First-principles data

Calculations on holmium nickel antimonide (Ho5NiSb2) (Pnma, No. 62) with r2SCAN+rVV10 yield a mean Bader charge (Ho) of 1.24 e, a mean Bader charge (Ni) of -2.34 e and a mean Bader charge (Sb) of -1.94 e.
Calculations on calcium uranium neptunium nitride (Ca3UNp2N6) (C2/m, No. 12) with DFT-r2SCAN yield a mean Bader charge (Ca) of 1.45 e, a mean Bader charge (U) of 2.25 e, a mean Bader charge (Np) of 1.98 e and a mean Bader charge (N) of -1.76 e.
With DFT-r2SCAN, we obtain for perovskite-type LaRh3B a mean Bader charge (La) of 1.49 e, a mean Bader charge (Rh) of -0.45 e and a mean Bader charge (B) of -0.13 e.
With DFT-r2SCAN, we obtain for Ba5(BO3)3F (Pnma) a mean Bader charge (Ba) of 1.62 e, a mean Bader charge (B) of 2.38 e, a mean Bader charge (O) of -1.60 e and a mean Bader charge (F) of -0.86 e.
Calculations on sodium nickel manganese oxide (Na2NiMn2O6) (C2/m, No. 12) with r2SCAN+U yield a mean Bader charge (Na) of 0.88 e, a mean Bader charge (Ni) of 1.29 e, a mean Bader charge (Mn) of 1.98 e and a mean Bader charge (O) of -1.17 e.
Calculations on C4H8Cl2GeO2 (C2/c, No. 15) with r2SCAN+rVV10 yield a mean Bader charge (Ge) of 1.22 e, a mean Bader charge (H) of 0.06 e, a mean Bader charge (C) of 0.45 e, a mean Bader charge (O) of -1.12 e and a mean Bader charge (Cl) of -0.63 e.
Calculations on Cu2CoO3 (Pmmn) with r2SCAN+U yield a mean Bader charge (Cu) of 1.12 e, a mean Bader charge (Co) of 1.38 e and a mean Bader charge (O) of -1.21 e.
Calculations on BiFeIO6 (P-31c, No. 163) with DFT-r2SCAN yield a mean Bader charge (Bi) of 2.09 e, a mean Bader charge (Fe) of 1.80 e, a mean Bader charge (I) of 3.11 e and a mean Bader charge (O) of -1.17 e.